Computed values

When a Li$_{i}$ center in BaSm$_5$Al$_3$Si$_9$ON$_{20}$ in P1, #1 is calculated with the study of a defect in HSE06 (with r2SCAN's lattice and size correction) (remark: 4f levels left out), the defect's donor level by HSE06, below the conduction-band bottom is 0.81 eV, the defect's acceptor level by HSE06, above the valence-band top is 3.23 eV and the defect's deepest level by HSE06, from the nearer band edge is 0.81 eV.
We ran DFT-r2SCAN on Ag$_{16}$BiIn$_7$B$_8$S$_{32}$ (101) in I$\bar{4}$, #82 and found that its surface energy is 0.40 J/m2.
When RhAl$_2$ in Fm$\bar{3}$m, #225 is calculated with DFT-r2SCAN, the formation energy is -0.72 eV/atom.
When calcium molybdate (110) in C2/m, #12 is calculated with DFT-r2SCAN, the ionization energy is 6.92 eV.
When Sc$_4$AgAlSi$_4$ in P4/m, #83 is calculated with DFT-r2SCAN, the bulk modulus is 105 GPa.
When AlB$_{15}$As$_8$P$_8$ (001) in C2, #5 is calculated with DFT-r2SCAN, the surface energy is 1.58 J/m2.
When Mg$_2$Cu in Fddd, #70 is calculated with DFT-r2SCAN, the adsorption energy of Cl by r2SCAN is -2.08 eV.
We ran DFT-r2SCAN on interstitial S in ScHf2N3 in P-3m1 (remark: with one N atom pushed out of its site) and found that its volume that one added S atom takes up is 23.5 Å³.